DFT results

scalar-relativistic r2SCAN predicts that a free pair of neutral aluminum and tantalum atoms (lowest electronic state found, the interaction energy over the bare nuclei's repulsion) (remark: not checked against measurements) has a ratio of the interatomic potential to the unscreened nuclear Coulomb repulsion at 0.6 Å of 0.0326, a ratio of the interatomic potential to the unscreened nuclear Coulomb repulsion at 0.7 Å of 0.0222 and a ratio of the interatomic potential to the unscreened nuclear Coulomb repulsion at 0.8 Å of 0.0159.
DFT-r2SCAN predicts that an O atom (bonded to 2 In, 1 Ga and 1 Zn; 3.88 Å from the defect) at an O vacancy (charge +2; the missing O was bonded to 3 In and 1 Zn; nearest metals Zn at 2.1 Å, In at 2.4 Å, In at 2.7 Å, In at 2.8 Å and Ga at 3.2 Å) in amorphous In-Ga-Zn-O (In:Ga:Zn = 4:1:1) (remark: such values missed their lab check; a learned potential made the glass; includes a lasting rearrangement of the glass) has a ¹⁷O quadrupolar coupling constant C_Q of 2.42 MHz and an asymmetry ηQ of the quadrupole coupling tensor of 0.40.